* HfNbMo2Co4Si4 in Pm: WC (remark: doubtful: it includes the strain energy of another functional's geometry) mixing energy relative to NbMoCo2Si2 and HfMoCo2Si2 in the Pmn21 structure -0.867 meV per atom